First-principles data

## Pb₄S₃Se₅ [Cm, monoclinic]
rSCAN results
remark: doubtful: it includes the strain energy of another functional's geometry
PbS₂–PbSe₂ mixing energy (Fd-3m endmembers as reference): 1.449 meV per atom

## Pb2Se3S [R-3m]
HSE06 results
PbS₂–PbSe₂ mixing energy (Fd-3m endmembers as reference): 0.907 meV per atom